Simulation summary

GaSiO3 (space group #88), carriers: electrons
functional: HSE06 hybrid DFT
least vertical distance from the electrons' band to the next, near its edge, in HSE06, up to 5 eV: 0.11 eV